| Formula | Space group | System | Method | κ_ph ∥ c (600 K, BTE, r2SCAN) [W m⁻¹ K⁻¹] |
|---|---|---|---|---|
| CsYCdSe3 (cesium yttrium cadmium selenide) | #63 | temperature: 600 | r2SCAN+rVV10 | 0.74 |
| cubic gallium phosphide | - | temperature: 600 | r2SCAN | 42.35 |
| chalcopyrite zinc silicon arsenide | - | temperature: 600 | r2SCAN | 9.29 |
| Ba8P5Br | #82 | temperature: 600 | r2SCAN+rVV10 | 0.71 |